DFT results

When the Ge_In defect in tetragonal Al2GaInSb4 [P-42m] (1 in 6) is calculated with PBEsol, the density of states within about 0.4 eV of the Fermi level is 0.415 states/eV per atom. When Sn substituting for Al in Pt2CuAl [P4/mmm] (1 in 8) is calculated with HISS, the density of states within about 0.4 eV of the Fermi level is 0.176 states/eV per atom. We ran GAM on the Te_S defect in cubic CoSeS [P213] (1 in 8) and found that its density of states within about 0.4 eV of the Fermi level is 0.783 states/eV per atom. We ran PBEsol on the Re_Mo defect in cubic Fe4MoTa [F-43m] (1 in 4) and found that its density of states within about 0.4 eV of the Fermi level is 1.391 states/eV per atom, its spin polarisation near the Fermi level is 4.06 %, its net spin moment of the cell is 15.72 μB and its largest spin moment on one atom is 1.098 μB. When the Zn_Al defect (site 1 of 3) in trigonal AlAg [P3m1] (3.7% Zn) is calculated with HSE06, the density of states within about 0.4 eV of the Fermi level is 0.251 states/eV per atom. We ran TM on the neutral Sr_i defect in hexagonal Al2Cu4HfSr [P-6m2] (32-atom cell) and found that its density of states within about 0.4 eV of the Fermi level is 0.443 states/eV per atom. When a neutral Mg-on-Cr antisite (11-fold site) in MgCr6P4 [P-6m2] (33-atom cell) is calculated with PBEsol, the density of states within about 0.4 eV of the Fermi level is 0.931 states/eV per atom, the spin polarisation near the Fermi level is -7.76 %, the net spin moment of the cell is 4.079 μB and the largest spin moment on one atom is 0.681 μB. When the neutral Y_Al defect in tetragonal Al2Zn2Y [I4/mmm] (25-atom cell) is calculated with PBEsol, the density of states within about 0.4 eV of the Fermi level is 0.372 states/eV per atom. We ran HSE06 on Ti substituting for Ca in Ca2MgCu4Si3 [C222] (1 in 6) and found that its density of states within about 0.4 eV of the Fermi level is 0.340 states/eV per atom. We ran r²SCAN+SOC on the O_F defect in trigonal NbRb2F6 [P-3m1] (5.56% O) (remark: doubtful: the cells may differ in a second way, such as a distortion that only some of them made, so their differences needn't come from the stated change) and found that its density of states within about 0.4 eV of the Fermi level is 0.023 states/eV per atom. We ran PBEsol on the Cu_Co defect in B2 cobalt aluminide (1 in 16) and found that its density of states within about 0.4 eV of the Fermi level is 0.515 states/eV per atom. When VNb2TaC4 [R-3m] is calculated with r2SCAN, the density of states within about 0.4 eV of the Fermi level is 0.404 states/eV per atom. When Ag substituting for Zn (next to 2 Ge and 1 Zn) in La2Zn3Ge [Pmm2] (1 in 12) is calculated with PBEsol, the density of states within about 0.4 eV of the Fermi level is 0.821 states/eV per atom. We ran LDA on Te substituting for S (next to 2 La and 4 Y) in La3Y5S8 [R-3m] (1 in 16) and found that its density of states within about 0.4 eV of the Fermi level is 0.445 states/eV per atom. When the Nb_Zr defect in tetragonal BiZrSc [I4/mmm] (1 in 10) is calculated with optB88-vdW, the density of states within about 0.4 eV of the Fermi level is 0.953 states/eV per atom. When hexagonal AlGaZr6 [P-6m2] is calculated with PBEsol, the density of states within about 0.4 eV of the Fermi level is 0.863 states/eV per atom. When the neutral V_Se defect (site 1 of 3) in orthorhombic BiAg3Se4 [Pmn21] (32-atom cell) is calculated with r2SCAN (remark: doubtful: the cells may differ in a second way, such as a distortion that only some of them made, so their differences needn't come from the stated change), the density of states within about 0.4 eV of the Fermi level is 0.513 states/eV per atom. We ran r2SCAN on As substituting for Ti in Ti2C [Fd-3m] (1 in 32) and found that its density of states within about 0.4 eV of the Fermi level is 0.553 states/eV per atom. We ran HSE06 on a neutral O interstitial in Sc2PBi [R-3m] (28-atom cell) and found that its density of states within about 0.4 eV of the Fermi level is 0.324 states/eV per atom. When the neutral V_Mn defect in rhombohedral Al5Mn2 [R-3m] (28-atom cell) is calculated with HISS, the density of states within about 0.4 eV of the Fermi level is 0.231 states/eV per atom. We ran HSE06 on a neutral N-on-C antisite in Nb3CN2 [Cmc21] (24-atom cell) and found that its density of states within about 0.4 eV of the Fermi level is 0.263 states/eV per atom. When orthorhombic ZnIr4Ca2Ge3 [C222] is calculated with PBEsol, the density of states within about 0.4 eV of the Fermi level is 0.376 states/eV per atom. We ran r2SCAN on a neutral Pd vacancy (next to 2 Bi, 8 Pd and 2 Ti) in TiPd6Bi [P4/mmm] (32-atom cell) and found that its density of states within about 0.4 eV of the Fermi level is 0.519 states/eV per atom. When monoclinic Pd3Ag5Pt2Nb2 [Cm] is calculated with HSEsol, the density of states within about 0.4 eV of the Fermi level is 0.450 states/eV per atom and the energy of mixing from NbPtPd4 and NbPtAg4 in the Cmmm structure is -36.76 meV/atom.